Computed values

Within PET-OMAD-S (machine-learned potential), a neutral In-on-Al antisite in In2GaAlO6 in R3 (40-atom cell, from the pure elements) is found to have an E_f of 3.82 eV.
Within DFT-PBE, a neutral Co-site vacancy (8-fold site) in Co₃Fe₂ in I4/mmm, tetragonal (25-atom cell, Fe-rich) is found to have an E_f of 1.58 eV.